We ran ωB97X-D3(BJ) on the transition state of the gas-phase silylation WCl5 + SiH2Cl2 → W(SiHCl2)Cl4 + HCl (doublet path) and found that its excess of spin-up over spin-down electrons on the first reactant's atoms is 0.96.
When the reactant complex of the gas-phase abstraction Co(tmeda)Cl2 + SiH3 → Co(tmeda)Cl + SiH3Cl (triplet; tmeda: tetramethylethylenediamine) is calculated with ωB97X-D3(BJ) (remark: spin-contaminated), the excess of spin-up over spin-down electrons on the first reactant's atoms is 2.27.